{"compound": "Si(100)-(2×1) passivated with one F per dimer atom (two per dimer)", "system": "etch step (*Si)2GeF2 → the surface without it + GeF2(g) (GeF2 leaving; once the site has reacted with 1 F2; Ge in place of the reacting Si atom), surface unit cell of 1.18 nm²", "method": "rev-vdW-DF2//r2SCAN+rVV10", "remark": "r2SCAN+rVV10 missed its lab check on barriers", "ΔE‡ [eV]": 1.60, "energy barrier of the back reaction from the adsorbed products [eV]": 0.28, "overall activation barrier including product desorption (maximum energy increase from any state to a subsequent one) [eV]": 1.75}
{"compound": "OH-terminated amorphous SiO2 (4.1 OH nm⁻²)", "system": "reaction Ru(tmm)(CO)3 → Ru(tmm)(CO)2* + CO (Ru(tmm)(CO)3 = tricarbonyl(trimethylenemethane)ruthenium), 1.45 nm² surface unit cell", "method": "r2SCAN+rVV10", "remark": "this method missed its lab check on barriers; one patch of a glass that a learned potential made; the adsorbed and transition states count from slightly different forms of the surface; the saddle may be that of another motion; the slab has a lower form", "activation barrier relative to the adsorbed state [eV]": 1.89}